IrTeBr (P6_3mc) | DD-r2SCANH with spin-orbit coupling | minimum direct energy gap less the fundamental gap with the dielectric-dependent hybrid DD-r²SCANH: 0.13 eV
Pd2SeS3 (P1) | DD-r2SCANH with spin-orbit coupling | minimum direct energy gap less the fundamental gap with the dielectric-dependent hybrid DD-r²SCANH: 0.38 eV
rubidium gold carbide RbAuC2 (P4/mmm) | DD-r2SCANH with spin-orbit coupling | minimum direct energy gap less the fundamental gap with the dielectric-dependent hybrid DD-r²SCANH: 0.12 eV
LiBO2 (Aem2) | DD-r2SCANH | minimum direct energy gap less the fundamental gap with the dielectric-dependent hybrid DD-r²SCANH: 0.00 eV